Computed values

P diffusion along the coincidence interface of Cu(111) with N-terminated TiN(111), matched at 4:3 surface cells, rotated by 30°, TiN strained by -2.4% and -2.4%
functional: r2SCAN
remark: this method missed its lab check; an idealized interface
relative energy of substitutional P, referenced to the most stable P state there: 0.00 eV
relative energy of the substitutional P–vacancy pair on Cu sites, referenced to the most stable P state there: 0.12 eV
relative energy of the P interstitial or interstitialcy, referenced to the most stable P state there: 2.16 eV

P diffusion along the Σ5 (210)[001] symmetric tilt grain boundary in fcc Rh
functional: PBEsol
remark: the same calculation in r2SCAN missed its lab check
relative energy of substitutional P, referenced to the most stable P state there: 0.13 eV
relative energy of the substitutional P–vacancy pair on Rh sites, referenced to the most stable P state there: 1.31 eV
relative energy of the P interstitial or interstitialcy, referenced to the most stable P state there: 0.00 eV